First-principles data

With PBE, we obtain for a neutral Co-on-Ni antisite defect (Co_Ni) in Co1 Ni1 Si4 (space group P4/mmm) (cell size N_atoms = 24) an average outward relaxation of the first-neighbor shell around the defect of -0.027 Å and a largest displacement of a host atom of 0.027 Å.

With rev-vdW-DF2, we obtain for a neutral Te-on-Mo antisite in TaMoTe4 (space group P-6m2) (24-atom cell) an average outward relaxation of the first-neighbor shell around the defect of 0.219 Å and a largest displacement of a host atom of 0.219 Å.

With PBE, we obtain for a neutral Hg vacancy in ZnHgSeTe (space group R3m) (28-atom cell) an average outward relaxation of the first-neighbor shell around the defect of -0.372 Å and a largest displacement of a host atom of 0.471 Å.

With PBE+D3(BJ), we obtain for a neutral Cd-on-Hg antisite (next to 2 Br and 2 I) in CdHg3I3Br5 (space group Pmm2) (24-atom cell) an average outward relaxation of the first-neighbor shell around the defect of -0.030 Å and a largest displacement of a host atom of 0.053 Å.

Calculations on a neutral Nb-on-Ta antisite (site 2 of 2) in TaNbN2 (space group Pmm2) (24-atom cell) with PBEsol yield an average outward relaxation of the first-neighbor shell around the defect of 0.009 Å and a largest displacement of a host atom of 0.010 Å.

With PBE+D3(BJ), we obtain for a neutral Te-on-Mo antisite defect (Te_Mo) in Mo1 S3 Te1 Ti1 (space group P3m1) (cell size N_atoms = 24) an average outward relaxation of the first-neighbor shell around the defect of 0.291 Å and a largest displacement of a host atom of 0.292 Å.

Calculations on a neutral Mg-on-Zn antisite in MgZnO2 (space group C2/m) (32-atom cell) with PBE yield an average outward relaxation of the first-neighbor shell around the defect of -0.030 Å and a largest displacement of a host atom of 0.033 Å.

Calculations on the neutral Rb vacancy (V_Rb) in Nb1 O3 Rb1 (space group P4mm) (cell size N_atoms = 30) with PBE yield an average outward relaxation of the first-neighbor shell around the defect of 0.078 Å and a largest displacement of a host atom of 0.159 Å.

Calculations on the neutral Ti vacancy (V_Ti) in N1 Ti1 (space group I4/mmm) (+0.75% biaxial strain in the (001) plane, 54-atom supercell) with PBEsol yield an average outward relaxation of the first-neighbor shell around the defect of 0.056 Å and a largest displacement of a host atom of 0.075 Å.

Calculations on a neutral Sb vacancy (next to 4 Ga) in InGa3AlSb5 (space group Cm) (30-atom cell) with PBE yield an average outward relaxation of the first-neighbor shell around the defect of -0.020 Å and a largest displacement of a host atom of 0.917 Å.

Calculations on the neutral B vacancy (V_B) (site 1 of 2) in B8 Hf1 Mo1 Zr2 (space group Pmmm) (cell size N_atoms = 24) with PBEsol yield an average outward relaxation of the first-neighbor shell around the defect of 0.046 Å and a largest displacement of a host atom of 0.063 Å.

With PBE, we obtain for a neutral Pd vacancy in MnFePd6 (space group Fm-3m) (32-atom cell) an average outward relaxation of the first-neighbor shell around the defect of -0.045 Å and a largest displacement of a host atom of 0.062 Å.

Calculations on a neutral Nb vacancy in NbSiC2 (space group R3m) (28-atom cell) with PBE yield an average outward relaxation of the first-neighbor shell around the defect of 0.096 Å and a largest displacement of a host atom of 0.108 Å.

With PBEsol, we obtain for a neutral In vacancy in InGa2N3 (space group I-4m2) (30-atom cell) an average outward relaxation of the first-neighbor shell around the defect of 0.084 Å and a largest displacement of a host atom of 0.109 Å.

With LDA, we obtain for the neutral Ti vacancy (V_Ti) (site 2 of 2) in N4 Ti3 W1 (space group P-3m1) (cell size N_atoms = 32) an average outward relaxation of the first-neighbor shell around the defect of 0.091 Å and a largest displacement of a host atom of 0.202 Å.

With PBEsol, we obtain for a neutral Cu vacancy in Cu2NF (space group P-4m2) (32-atom cell) an average outward relaxation of the first-neighbor shell around the defect of 0.022 Å and a largest displacement of a host atom of 0.267 Å.